Simulation summary

According to r2SCAN, Ba5Au2Ga2 (space group Cmce) has an average partial charge on barium by Bader partitioning of 1.12 e, an average partial charge on gold by Bader partitioning of -1.47 e and an average partial charge on gallium by Bader partitioning of -1.33 e.